Calculated properties

tetragonal InN3Y2 (I4/mmm, #139), neutral Y on the In site, 30-atom host supercell, chemical potentials taken from the elemental phases by LDA (remark: doubtful: it includes the strain energy of another functional's geometry) => formation energy E_f -4.4 eV
tetragonal sodium iron arsenide (P4/nmm, #129), neutral Fe vacancy, 24-atom host supercell, chemical potentials taken from the elemental phases by PBEsol (remark: doubtful) => formation energy E_f 0.7 eV
ReW, (010)-cut slab, around 9 Å thick, {110} surface in the parent cubic setting by rSCAN => work function 5.1 eV
trigonal AlAsB2P2 (P3m1, #156), (11-20)-oriented surface, 7.0-Å-thick slab by PBE => E_vac − E_CBM 4.6 eV
trigonal CMoTi (P3m1, #156) by PBE => DOS near EF (about ±0.4 eV) 0.608 states/eV per atom
trigonal AsO6PbSb (P312, #149), (11-20)-oriented surface, 10.4-Å-thick slab by PBE => E_vac − E_VBM 7.2 eV
trigonal GaGe2SbTe5 (P3m1, #156), Zn incorporated on the Sb sublattice, 1 of 4 replaced by rev-vdW-DF2 => substitution energy E_sub 0.0 eV
cubic AlBiO3 by PBEsol (remark: doubtful) => orientationally averaged effective hole mass (harmonic average) 1.211 m_e
rhombohedral CoPd (R-3m, #166), (11-20)-oriented surface, 8.0-Å-thick slab by PBE => work function 4.5 eV
tetragonal MoTa2W2 (I4mm, #107), (110)-oriented surface, 6.8-Å-thick slab by EAM (force field) => surface energy σ 2.2 J/m²
trigonal GaInSeTe (P3m1, #156), two-dimensional (2D) nanosheet, 3-layer slab by HSE06@PBE (remark: doubtful) => E_vac − E_VBM 5.5 eV
cubic Cl6CsSnTl (F-43m, #216) by LDA => G_VRH 14.60 GPa, aggregate Young's modulus Y (VRH) 37.77 GPa, maximum phonon frequency at Γ (simulation cell) 308.4 cm⁻¹, Poisson's ratio from the Hill-averaged bulk and shear moduli 0.294, longitudinal wave velocity of the polycrystalline aggregate 3.208 km s⁻¹, transverse sound velocity vt of the polycrystalline aggregate 1.733 km s⁻¹
YNbO4 (P2/c) by HSE06 => calculated E_gap 5.0 eV [lab value: YNbO4 (C2/c): optical gap = 4.1 eV (absorbance spectrum)]
monoclinic Ba4Cl3F5 (Pm, #6) by RPBE+D3 => calculated E_gap 6.0 eV
W2C (Pbcn), (001) surface, 5.2 Å film by PBEsol => work function 4.1 eV [lab value: W2C (phase not stated): work function = 3.8 eV]
tetragonal GaIn5Pt3 (I-4m2, #119) by PET-OMat-S (machine-learned potential) => c44 22.67 GPa